Calculated properties

Q: What does LAK on r²SCAN geometries give for an O atom (bonded to 2 In, 1 Ga and 1 Zn; 3.59 Å from the defect) at interstitial H (charge -1; as a hydroxyl; nearest metals Ga at 2.5 Å, Ga at 2.7 Å, In at 2.8 Å, Ga at 3.2 Å and Zn at 3.2 Å) in a-InGaZnO4 (remark: such values missed their lab check; a learned potential made the glass; it may ionize in a larger cell; metals trap two of the electrons, and in HSE06 such forms are almost never as stable as charge +1; includes a lasting rearrangement of the glass)?
A: The ¹⁷O quadrupolar coupling constant C_Q is 2.45 MHz.